Computed values

[r2SCAN+rVV10] CuInGa4Se8 [P-42m], (001) surface, ending in half a plane of Cu over 2 Se, from the bulk band edges: CBM depth below vacuum = 4.58 eV
[hybrid DFT (HSE06)] Al6Ge5 [R-3c, #167], B dopant on a Ge site, site multiplicity 18, Wyckoff letter e, coordinates 0.35 0 0.25: ε(−1/0) − Ev = 0.00 eV, Ec − ε(−1/0) = 0.83 eV
[DFT (r2SCAN)] (01-12) Ti2FeNiSb2 surface [R3m, #160], 2 Ti termination above FeNi, from the bulk band edges: CBM depth below vacuum = 2.81 eV
[hybrid DFT (HSE06)] coesite (silica), F dopant on an O site, crystallographic site 8f, atomic coordinates (0.21, 0.46, 0.98): ε(0/+1) − Ev = 5.35 eV, Ec − ε(0/+1) = 2.36 eV, ε(−1/0) − Ev = 5.44 eV, Ec − ε(−1/0) = 2.27 eV
[DFT (r2SCAN)] (0001) AgIrSbO6 surface [P-31c, #163], a half-occupied layer of Ag termination above 3 O: μ_loc (topmost Ir atoms) = 0.88 μ_B
[DFT (r2SCAN)] (100) CaZn2In surface [Pmma, #51], a half-occupied layer of Zn termination above CaZnIn: work function = 3.80 eV
[r2SCAN with HSE06 band edges] Ca2TiSnSi2O10 [P-1], interstitial H (remark: further charges may be stable): ε(0/+1) − Ev = 3.71 eV, Ec − ε(0/+1) = 1.33 eV
[r2SCAN+rVV10] (10-1) Ca2GaGeP surface [P21/m, #11], Ge termination above Ca: work function = 3.24 eV
[r2SCAN+rVV10 with HSE06 band edges] Ba2AsSe3Br [Pnma, #62], F dopant on a Se site, defect on 8d at 0.21, 0.0, 0.42, under the growth conditions where it forms most easily: E_f(q = +1, EF = E_VBM) = 0.79 eV, E_f(q = 0, EF = E_VBM) = 1.71 eV, E_f(q = -1, EF = E_VBM) = 3.21 eV
[r2SCAN+U] (001) Y2CoF8 surface [C2/m, #12], a half-occupied layer of Co termination above F: μ_loc (topmost Co atoms) = 2.52 μ_B
[RPA+ on HSE06's orbitals] zinc telluride, interstitial Pd (Pd_i) diffusion, net charge 0 (remark: this method missed its lab check): Em (3D) = 0.20 eV
[hybrid DFT (HSE06)] (001) Sc2GeO5 surface [C2/c, #15], a half-occupied layer of O termination above GeO, Sc, a half-occupied layer of O and O, from the bulk band edges: valence band maximum below the vacuum level = 8.85 eV
[r2SCAN with HSE06 band edges] Ca2Al2O5 [Fmmm], Li on Ca's site (remark: further charges may be stable): ZPL (e⁻ capture at q = 0) = 4.10 eV, lattice relaxation energy for electron capture by the 0 charge state = 1.07 eV, average phonon energy for electron capture in charge state 0 = 71 meV, lower-bound Huang-Rhys factor for capture of an electron by the defect with charge 0 = 15.1, configuration-coordinate crossing-point barrier for electron capture by the 0 charge state = 2.15 eV, PL band maximum ħω_max for radiative capture of a CBM electron in charge state 0 = 3.03 eV
[hybrid DFT (HSE06)] Cu2ZnSiSe2S2 [C2], (110) surface, ending in half a plane of Se over Cu, from the bulk band edges: valence band maximum below the vacuum level = 6.21 eV
[DFT (r2SCAN)] Hf6CN2 [P-31m, #162]: atomic volume = 15.8 Å3/atom
[DFT (r2SCAN)] Mn23C6 [Fm-3m, #225], dilute Si solute (remark: it replaces Mn): dissolution enthalpy under solute-saturated conditions = -0.21 eV, ΔV = 1.1 Å³ per solute atom
[DFT (r2SCAN)] TiW7 [Im-3m, #229], neutral W vacancy, 8c position, (x, y, z) = (0.25, 0.25, 0.25), tungsten-rich environment: energy of formation = 3.98 eV
[r2SCAN+rVV10 with HSE06 band edges] ZnIn2Te3Se [P1], interstitial H: ε(−1/+1) − Ev = 1.14 eV, Ec − ε(−1/+1) = 0.50 eV
[DFT (r2SCAN)] (10-1) Y2MgHfO6 surface [P21/c, #14], 2 O termination above O: computed Eg(surface) = 3.98 eV
[DFT (r2SCAN)] (10-10) Ni2In3 surface [P-3m1, #164], a half-occupied layer of In termination above NiIn: out-of-plane displacement of outer indium atoms (positive away from the slab centre) = -0.03 Å
[hybrid DFT (HSE06)] (001) Ba3CaSb2O9 surface [C2/c, #15], a half-occupied layer of BaO termination above O and Sb, from the bulk band edges: CBM depth below vacuum = 1.73 eV
[DFT (r2SCAN)] (103) YFeCoB2 surface [I-4m2, #119], Co termination above YB2: work function = 3.99 eV
[r2SCAN+rVV10] 1T-vanadium diselenide [P-3m1, #164], dilute Cr solute (remark: it replaces V): dissolution enthalpy under solute-saturated conditions = 0.10 eV, ΔV = -2.8 Å³ per solute atom, impurity magnetic moment = -2.6 μ_B
[r2SCAN with HSE06 band edges] clinopyroxene CaZnGe2O6 [C2/c], Al on Ge's site (remark: further charges may be stable): ZPL (e⁻ capture at q = 0) = 3.02 eV, lattice relaxation energy for electron capture by the 0 charge state = 1.13 eV, average phonon energy for electron capture in charge state 0 = 58 meV, lower-bound Huang-Rhys factor for capture of an electron by the defect with charge 0 = 19.4, configuration-coordinate crossing-point barrier for electron capture by the 0 charge state = 0.80 eV, PL band maximum ħω_max for radiative capture of a CBM electron in charge state 0 = 1.90 eV
[r2SCAN+rVV10] CoCrSe2 [Pmm2], (001) surface, ending in Se over CoCr: work function = 4.86 eV
[r2SCAN with HSE06 band edges] Sr2Zr7O16 [R-3, #148], Zr vacancy, Wyckoff site 18f, x = 0.0, y = 0.37, z = 0.89, optimal growth conditions for forming this defect: E_f(q = -4, EF = E_VBM) = 13.62 eV
[PBE0] m-hafnium oxide, interstitial Li complexed with a Ba dopant on a Hf site (remark: the host may rearrange around Ba_Hf–Li_i(+1); the host may rearrange around Ba_Hf(0)): binding energy Eb (isolated defects minus complex) for Ba_Hf^{×} + Li_i^{•} → (Ba_Hf–Li_i)^{•} = 0.35 eV
[r2SCAN with HSE06 band edges] Ag10Si4O13 [P-1, #2], Ag vacancy, 2i site at (0.21, 0.17, 0.56) (remark: further charges may be stable): ZPL (e⁻ capture at q = 0) = 0.81 eV, lattice relaxation energy for electron capture by the 0 charge state = 0.53 eV, average phonon energy for electron capture in charge state 0 = 53 meV, configuration-coordinate crossing-point barrier for electron capture by the 0 charge state = 0.04 eV
[DFT (r2SCAN)] (001) BaCF surface [C2/m, #12], F termination above Ba: direction-averaged surface stress (tensile positive) = 1.0 N/m
[r2SCAN with HSE06 band edges] Zn2VN3 [Cmc21, #36], N interstitial: zero-phonon transition energy for hole capture by the q = 0 defect = 1.43 eV, Franck–Condon shift for hole capture at charge 0 = 0.62 eV, free-to-bound emission peak (radiative hole capture, initial q = 0) = 0.81 eV, PL band width W(300 K) for hole capture by the 0 state = 0.55 eV
[r2SCAN on a learned potential's paths] double perovskite Ba2ZnUO6, interstitial Zn (Zn_i) diffusion, ion charge: 2, path: the easiest: migration energy barrier = 0.42 eV
[r2SCAN+rVV10 with HSE06 band edges] SrCa2P2 [P-3m1, #164], P vacancy, in the growth regime where the defect forms most readily (remark: further charges may be stable): E_f(q = +3, EF = E_VBM) = -1.89 eV, E_f(q = +2, EF = E_VBM) = -2.01 eV, E_f(q = +1, EF = E_VBM) = -1.06 eV